Calculated properties

At the r2SCAN on r2SCAN+rVV10 geometries level, a surface O atom (bonded to Si, and to Mo of the adsorbate; 0.1 Å above the adsorbate-free surface's top heavy atom) beside the adsorbed product of the step O-MoOCl3* + H2S → O-MoOCl2(SH)* + HCl (earlier: MoOCl4 binds at O-H and loses Cl as HCl) on (101) surface of α-cristobalite SiO$_{2}$ with a single-silanol density of 4.9 nm⁻² (coverage 0.61 per nm²) (remark: the product may have lower forms; less sure, as electrons probably drifted into a level that the hole pulls down) shows a Bader charge of O with the core hole (hole charge included) of -0.79 e.